First-principles data

| Compound | Symmetry | Functional | Formation energy [eV per atom] |
|---|---|---|---|
| NbMo2Pt2Si6 | Cm | HSE06 | -0.40 |
| Sr$_2$Ni$_2$Pd$_4$Sn | C2 | PBEsol | -0.36 |
| PtNi$_4$CuAl$_4$ | Amm2 | PBEsol | -0.60 |
| tetragonal DyCu₂Si₂ | I4/mmm | SevenNet-l3i5 (machine-learned potential) | -0.61 |